| compound | space group | method | result |
|---|---|---|---|
| lutetium oxyfluoride | R-3m, No. 166 | HSE06 | volume 12.5 Å³ per atom |
| YNb3O6 | P6322 | PBE | volume 13.2 Å³ per atom |
| Bi2 Cd1 S4 | Fd-3m, No. 227 | r2SCAN+rVV10 | E<sub>f</sub> -0.51 eV/atom |
| Hf1 Li2 N2 | P-3m1, No. 164 | r2SCAN | volume 9.9 Å³ per atom |